Calculated properties

## Pd2Cu3 (C2/m)
LDA results
ΔH_f: -0.09 eV atom⁻¹